formula & system & theory & remark & result \\
\hline
bare Ru(0001) & reaction Hf(NMe2)4 → Hf(NMe2)3* + NMe2* (Hf(NMe2)4 = tetrakis(dimethylamido)hafnium) at a full inhibitor layer of benzaldehyde (bound by benzaldehyde → C7H5O* + ½ H2; 2.5 per nm²), less one molecule per cell,, 1.57 nm² cell & optB88-vdW//r2SCAN+rVV10 & not checked against measurements; the inhibitors move aside, over an unknown barrier & transition-state energy (relative to the separated reactants) 0.37 eV; activation barrier (from the adsorbed state) 1.38 eV; shift of the transition-state energy by the inhibitor (inhibited less uninhibited surface, each at its best site) 2.93 eV; reaction energy (from the separated reactants to the adsorbed products) -1.51 eV \\
B2 YTl & at the r2SCAN equilibrium geometry & HSE06 + Boltzmann transport with a constant mean free path & not checked against measurements & transverse orbital magnetoresistance Δρ/ρ (averaged over three axes, with field times mean free path at 100 T nm) 0.62 %; transverse orbital magnetoresistance Δρ/ρ (averaged over three axes, with field times mean free path at 1000 T nm) 36 %; longitudinal orbital magnetoresistance Δρ/ρ (averaged over three axes, with field times mean free path at 100 T nm) 0.31 %; longitudinal orbital magnetoresistance Δρ/ρ (averaged over three axes, with field times mean free path at 1000 T nm) 16 % \\
polar orthorhombic (Pca21) ZrO2 with Ti on 9.38% of the cation sites & stress-free, one quasi-random Zr29Ti3O64 cell, lowest unconstrained path found for polarization reversal in 32 formula units & r2SCAN+rVV10 & - & volume per cation site (at the transition state) 33.76 Å³; theoretical band gap (at the transition state) 3.7 eV \\
trivalent Si center back-bonded to two Si atoms and one O atom near the Si(001)/HfO$_{2}$ interface & 0.4 Å into the Si from interface 1, the upper (001) face of Si against HfO2, total charge 0, reaction: Si• + H2 → Si-H + H & r2SCAN & one path at one site in one model; the released atom ends up bonded, not free; the same calculation in HSE06 missed its lab check & energy of the initial state relative to the neutral dangling bond alone and H2 in the gas 0.18 eV; energy of the transition state relative to the neutral dangling bond alone and H2 in the gas 0.89 eV; reaction energy from separated reactants to separated products 1.04 eV \\
a-InGaZnO$_{4}$ obtained at a quenching rate of 270 K ps⁻¹ & O atom (neighbours Zn at 1.95 Å (which has 4 O), Zn at 1.97 Å (4 O), In at 2.21 Å (4 O), In at 2.49 Å (5 O); 3.15 Å from the defect) at an O vacancy (charge +1; the missing O was bonded to 1 In and 2 Zn; nearest metals Zn at 1.7 Å, In at 1.9 Å, Zn at 2.3 Å, In at 3.3 Å and Zn at 3.3 Å) & r2SCAN & a learned potential made the glass; it may ionize in a larger cell; this form is never the stable one in HSE06 & net s spin on the atom (in its PAW sphere) 0.009 electrons; net p spin on the atom (in its PAW sphere) 0.079 electrons \\
gaseous CoHBr & - & ωB97M-V//PBE0-D3(BJ) & - & ground-state spin multiplicity 4 \\
bare Mo(110) slab & Ru atom (in C8H10O2Ru; bonded to 6 C, and to 3 Mo of the surface) of the adsorbed product of the step Ru(dmbd)(CO)3 → Ru(dmbd)(CO)2* + CO* (dmbd = 2,3-dimethylbutadiene), adsorbed at an areal density of 0.89/nm² & r2SCAN on r2SCAN+rVV10 geometries & the product may have lower forms & Bader charge of Ru (ground state) 0.33 e; Bader charge of Ru (with the core hole, counting its charge) -0.01 e; adsorbate's gain of Bader electrons with the core hole (which overstates the charge transfer) 1.00 \\
bare α-quartz SiO2(0001), closed by siloxane bridges & etch step (*O)4Si + HF(g) → (*O)3SiF + *OH (HF breaking the Si-O back bond), surface unit cell of 1.44 nm² & HSE06-D3(BJ)//r2SCAN+rVV10 & r2SCAN+rVV10 missed its lab check on barriers; a higher saddle may lie on the way & activation barrier (from the adsorbed state) 1.92 eV; transition-state energy (relative to the separated reactants) 1.69 eV; reverse barrier (from an intermediate) 0.56 eV \\